r2SCAN gives Ni4AuAl3 (P4/mmm, tetragonal) a shear elastic modulus of 63.0 GPa, a Young's modulus (Y) of 169 GPa, a Poisson coefficient of 0.34, a volumetric mass density of 8.67 g/cm3, a bulk modulus of 180 GPa and an AU of 2.6.
r2SCAN+U predicts that TiVO4 (Pm, monoclinic) has a shear elastic modulus of 62.3 GPa, a Young's modulus (Y) of 167 GPa, a Poisson coefficient of 0.34, a volumetric mass density of 3.99 g/cm3, a bulk modulus of 167 GPa and an AU of 0.91.
r2SCAN gives BaCu2Zn2 (C2/c) a shear elastic modulus of 11.9 GPa, a Young's modulus (Y) of 32.9 GPa, a Poisson coefficient of 0.39, a volumetric mass density of 6.18 g/cm3, a bulk modulus of 43.6 GPa and an AU of 5.7.
r2SCAN gives Ca2FeSi2 (C2/m) a shear elastic modulus of 46.0 GPa, a Young's modulus (Y) of 110 GPa, a Poisson coefficient of 0.20, a volumetric mass density of 3.09 g/cm3, a bulk modulus of 59.2 GPa and an AU of 0.51.
r2SCAN+rVV10 predicts that InSnSbSe (R3m, rhombohedral) has a shear elastic modulus of 14.5 GPa, a Young's modulus (Y) of 38.2 GPa, a Poisson coefficient of 0.31, a volumetric mass density of 5.71 g/cm3, a bulk modulus of 30.9 GPa and an AU of 5.2.
r2SCAN gives lithium dihydrogen arsenate (LiH2AsO4) (Pna21, orthorhombic) a shear elastic modulus of 16.5 GPa, a Young's modulus (Y) of 42.9 GPa, a Poisson coefficient of 0.30, a volumetric mass density of 2.72 g/cm3, a bulk modulus of 35.2 GPa and an AU of 0.30.
r2SCAN gives Sc2PtCuGa4 (Amm2) a shear elastic modulus of 67.3 GPa, a Young's modulus (Y) of 170 GPa, a Poisson coefficient of 0.26, a volumetric mass density of 7.97 g/cm3, a bulk modulus of 120 GPa and an AU of 0.50.
r2SCAN gives Sr2Au5Sn2 (C2/m, monoclinic) a shear elastic modulus of 13.9 GPa, a Young's modulus (Y) of 38.6 GPa, a Poisson coefficient of 0.39, a volumetric mass density of 10.2 g/cm3, a bulk modulus of 53.8 GPa and an AU of 3.2.
r2SCAN predicts that Ba4LaPd3O12 (C2/m) has a shear elastic modulus of 35.9 GPa, a Young's modulus (Y) of 96.5 GPa, a Poisson coefficient of 0.34, a volumetric mass density of 6.47 g/cm3, a bulk modulus of 101 GPa and an AU of 0.59.
r2SCAN gives Zr5AgPb3 (P63/mcm, hexagonal) a shear elastic modulus of 51.8 GPa, a Young's modulus (Y) of 134 GPa, a Poisson coefficient of 0.29, a volumetric mass density of 9.75 g/cm3, a bulk modulus of 108 GPa and an AU of 0.27.
r2SCAN predicts that Ca3Ag2Zn (P4/mmm, tetragonal) has a shear elastic modulus of 16.6 GPa, a Young's modulus (Y) of 43.7 GPa, a Poisson coefficient of 0.31, a volumetric mass density of 4.48 g/cm3, a bulk modulus of 39.1 GPa and an AU of 0.18.
r2SCAN gives LaSc2Ge4 (Immm) a shear elastic modulus of 39.9 GPa, a Young's modulus (Y) of 102 GPa, a Poisson coefficient of 0.28, a volumetric mass density of 5.71 g/cm3, a bulk modulus of 77.5 GPa and an AU of 0.63.